DFT results

1. the reaction CH2NH2* → CH2* + NH2* on Al/Co-terminated CoAl(110): RPBE//rev-vdW-DF2 activation energy from the adsorbed reactant 0.71 eV
2. antipolar Pbca-ZrO2 with 6.25% of the host cations replaced by scandium and 1.56% of the oxygen sites left vacant to compensate, epitaxial constraint: polar phase (111), biaxial strain -1%, orientation of lowest energy for this phase, 1 SQS, Zr30Sc2O63: GGA-PBEsol (remark: not checked against measurements) energy relative to the polar o-phase (Pca2_1) film -10.2 meV per formula unit
3. ZB GaAs, N–O defect pair (NAs–OAs), charge +1, atom: N with 4 Ga at 1.97 to 2.11 Å, part of the defect: r²SCAN ground-state Bader charge of N -1.34 e
4. gaseous SiEt(OMe)3, name: ethyltrimethoxysilane: binary-encounter-Bethe (BEB) theory on Hartree-Fock orbitals with an ωB97M-V threshold (remark: not checked against measurements) peak electron-impact total ionization cross section (TICS) 20.3 Å², electron energy at the peak of the ionisation cross section 83 eV
5. H interstitial in amorphous In-Zn-O (In:Zn = 2:1), structure 2, 168 atoms per cell, EF = EC, μ = ½E(H2): HSE06 (remark: a learned potential made the glass; the activation energy is too high, to judge by measurements) formation plus migration energy for long-range diffusion, from the lowest-energy site, charge state +1 -0.31 eV
6. amorphous In-Ga-Zn-O (In:Ga:Zn = 1:4:1), H atom (of a hydroxyl; nearest O at 0.969 and 2.33 Å; its O has Ga at 1.85 Å (which has 4 O), In at 2.22 Å (6 O)) at interstitial H (charge +1; as a hydroxyl; nearest metals Ga at 2.5 Å, In at 2.7 Å, Ga at 2.8 Å, In at 3.1 Å and Ga at 3.2 Å): r²SCAN (remark: such values missed their lab check, which had only other elements; a learned potential made the glass) ²H quadrupole coupling constant C_Q 0.286 MHz, asymmetry parameter of the nuclear quadrupole interaction 0.08
7. single Sb atom on a freestanding 1L graphene sheet with no defects, at its final position after adsorption: r2SCAN+rVV10 Bader charge on the Sb atom 0.02 e, atomic moment of antimony by Hirshfeld analysis 2.87 μB, net spin magnetization 3 μB, shortest antimony–carbon distance 3.89 Å
8. H12Si108 model of a-Si:H with 10% H, reaction Si-H + HF → Si-F + H2 of one molecule with one Si-H bond, at one 1.49 Å bond picked for a low transition state, with the attacked Si bonded to H at 1.49, H at 1.49, Si at 2.30 and Si at 2.30 Å, and the leaving H to Si at 1.49 Å, the 1st of 2 such, before the molecule comes: r2SCAN+rVV10 (remark: a learned potential made the glass) Bader charge on the attacked Si atom 1.36 e, q_Bader(leaving H) -0.65 e